Computed values

## Ru(0001) slab with H adatoms in threefold fcc sites at full monolayer coverage, surface Ru atom (bonded to 2 H and 9 Ru, and to 2 C of the adsorbate; 0.3 Å above the adsorbate-free surface's top heavy atom) beside intact adsorbed 3-hexyne, areal coverage of 0.99 per square nanometer
r2SCAN ΔSCF on r2SCAN+rVV10 geometries results
remark: its lab check passed, but had no case like this; at best metastable, as a reacted form is lower; a bond of the surface opens
E<sub>B</sub>(Ru 3d5/2) (E<sub>F</sub> = 0, calibrated to one experimental line): 279.99 eV
Ru 3d5/2 relative binding energy (substrate line set to zero): -0.01 eV
initial-state part of BE(Ru 3d5/2) − BE(substrate Ru 3d5/2): -0.06 eV
Ru 3d5/2 final-state shift vs. the substrate line: 0.05 eV

## clean RuAl(110), surface Ru atom (bonded to H, 6 Al and 4 Ru, and to C of the adsorbate; 0.1 Å above the adsorbate-free surface's top heavy atom; one of 3 alike) beside reacted (benzene)(1,3-cyclohexadiene)ruthenium (split into C12H13Ru (on Al and Ru) and H (on Ru)), areal coverage of 1.00 per square nanometer
r2SCAN ΔSCF on r2SCAN+rVV10 geometries results
remark: its lab check passed, but had no case like this; its calibration, in a metal, may not carry over; other products may be lower
E<sub>B</sub>(Ru 3d5/2) (E<sub>F</sub> = 0, calibrated to one experimental line): 279.06 eV